r2SCAN meta-GGA run on Y5Pd4Au [P4/mmm] finished: average partial charge on yttrium by Bader partitioning = 1.67 e, average partial charge on palladium by Bader partitioning = -1.66 e, average partial charge on gold by Bader partitioning = -1.70 e
r2SCAN+rVV10 run on KCr5Te8 [C2/m] finished: average partial charge on potassium by Bader partitioning = 0.83 e, average partial charge on chromium by Bader partitioning = 1.00 e, average partial charge on tellurium by Bader partitioning = -0.73 e
r2SCAN meta-GGA run on LaYCo [P21/m] finished: average partial charge on lanthanum by Bader partitioning = 0.48 e, average partial charge on yttrium by Bader partitioning = 1.18 e, average partial charge on cobalt by Bader partitioning = -1.66 e
r2SCAN meta-GGA run on CaCoTa2N4 [Cmcm] finished: average partial charge on calcium by Bader partitioning = 1.48 e, average partial charge on cobalt by Bader partitioning = 0.64 e, average partial charge on tantalum by Bader partitioning = 2.33 e, average partial charge on nitrogen by Bader partitioning = -1.70 e
r2SCAN meta-GGA run on wollastonite (CaSiO3) [P-1] finished: average partial charge on calcium by Bader partitioning = 1.63 e, average partial charge on silicon by Bader partitioning = 3.32 e, average partial charge on oxygen by Bader partitioning = -1.65 e
r2SCAN meta-GGA run on Sn4(C2O4)(PO4)2 [P21/c] finished: average partial charge on tin by Bader partitioning = 1.50 e, average partial charge on carbon by Bader partitioning = 1.75 e, average partial charge on phosphorus by Bader partitioning = 3.87 e, average partial charge on oxygen by Bader partitioning = -1.44 e
r2SCAN meta-GGA run on Hf6AuIn [Pm-3] finished: average partial charge on hafnium by Bader partitioning = 0.64 e, average partial charge on gold by Bader partitioning = -2.33 e, average partial charge on indium by Bader partitioning = -1.50 e
r2SCAN meta-GGA run on Sr2Zn(SeO3)3 [P-1] finished: average partial charge on strontium by Bader partitioning = 1.70 e, average partial charge on zinc by Bader partitioning = 1.41 e, average partial charge on selenium by Bader partitioning = 2.02 e, average partial charge on oxygen by Bader partitioning = -1.21 e
r2SCAN meta-GGA run on RaBAsO5 [P3121] finished: average partial charge on radium by Bader partitioning = 1.73 e, average partial charge on boron by Bader partitioning = 2.44 e, average partial charge on arsenic by Bader partitioning = 2.82 e, average partial charge on oxygen by Bader partitioning = -1.40 e
r2SCAN meta-GGA run on Ta5Mo4Rh [P4/mmm] finished: average partial charge on tantalum by Bader partitioning = 0.71 e, average partial charge on molybdenum by Bader partitioning = -0.57 e, average partial charge on rhodium by Bader partitioning = -1.28 e
r2SCAN+rVV10 run on Rb3SbCl6 [P21/c] finished: average partial charge on rubidium by Bader partitioning = 0.87 e, average partial charge on antimony by Bader partitioning = 1.71 e, average partial charge on chlorine by Bader partitioning = -0.72 e
r2SCAN+rVV10 run on C13H11NO3S [P-1] finished: average partial charge on carbon by Bader partitioning = 0.07 e, average partial charge on hydrogen by Bader partitioning = 0.12 e, average partial charge on oxygen by Bader partitioning = -1.33 e, average partial charge on nitrogen by Bader partitioning = -1.44 e, average partial charge on sulfur by Bader partitioning = 3.14 e